Simulation summary

compound & symmetry & method & volume [Å³ per atom] \\
\hline
SnGeTe$_{2}$ & P4/mmm, tetragonal & revPBE0 & 29.6 \\
TaRhNiCu & I$\bar{4}$m2, tetragonal & WC & 13.2 \\